Sb2Te2S (R-3m, no. 166) by HSE06 hybrid DFT => calculated bandgap energy 0.47 eV
HgCd2Te3 (Cc, no. 9), F_{i} defect by a hydrogen-like model (on r2SCAN+rVV10's band mass) (remark: a hydrogen-like estimate) => acceptor ionization energy ΔE_A from the valence band edge 0.03 eV, deepest defect energy level (above the VBM or below the CBM, whichever is closer) 0.03 eV
Hf3ZrN (Cm, no. 8) by DFT-LDA => volume per atom 17.8 Å³/atom
Sb2OF8 (C2/c), interstitial H by r2SCAN+rVV10, against HSE06's band edges => donor depth below E_c 1.13 eV, acceptor ionization energy ΔE_A from the valence band edge 4.03 eV, deepest defect energy level (above the VBM or below the CBM, whichever is closer) 1.13 eV, H⁺ interstitial formation energy at the valence band edge -3.21 eV
Ba2O (101) surface (P4/nmm, no. 129) by RPBE => DFT-RPBE adsorption energy E_ads of Cl -2.98 eV
PbPo2 (112) surface (I4/mcm, no. 140) by r2SCAN+rVV10 => vacuum work function 4.23 eV
V4O5F7 (P1, no. 1) by r2SCAN+rVV10 => formation energy from the elements -2.96 eV/atom
LiAg26F27 (100) surface (Fm-3m, no. 225) by r2SCAN meta-GGA => ionisation energy 5.45 eV
HfAsTe (Immm) by r2SCAN+rVV10 => modulus of elasticity in shear 69 GPa, Young's modulus (Y) 167 GPa
BaCu2GeS4 (P3_121, no. 152) by r2SCAN, averaged at 300 K, over all directions => mean hole effective mass m_h* 1.24 m_0
Mg3Al2 (P4132), (520) surface by r2SCAN meta-GGA => vacuum work function 3.84 eV
Fe2RhB2 (201) surface (P4/mbm, no. 127) by r2SCAN meta-GGA => E_surf 2.10 J/m²
dizirconium silicide (Zr2Si) (I4/mcm, no. 140) by r2SCAN meta-GGA => formation energy from the elements -0.83 eV/atom [measured: formation enthalpy = -50 kcal/mol (CuAl2 type, 298 K)]
ilmenite-type TiSnO3 (R-3), carriers: holes by HSE06 with spin-orbit coupling where it matters, at 300 K => valence-band DOS effective mass m_d* from HSE06 0.43 m_0
Sr8Pa3IrF44 (P1, no. 1) by HSEsol => calculated bandgap energy 2.15 eV
InTe7S16 (R-3m) by HSE06+D3 => volume per atom 22.9 Å³/atom